Computed values

(101)-oriented alpha-cristobalite SiO2 with 4.9 Q3 Si-OH surface sites per nm², band of the Si-O stretch of OH bonded to Si (mixed with the motion of the slab's own bonds; 3 modes per cell) at the reacting site after the step Hf-O-H* + ZnEt2 → Hf-O-ZnEt* + C2H6 (earlier: HfCl4 binds at O-H and loses Cl as HCl, then H2O replaces the grafted group's Cl with OH, releasing HCl (three times)), 1.6 nm² cell by r²SCAN+rVV10 (remark: the product may have lower forms) -> mean length of the bonds involved in the stretch 1.617 Å, bond-parallel Cartesian force constant k∥ between the two bonded atoms 27.8 eV/Å², relative contribution of the named vibration to the band 69 %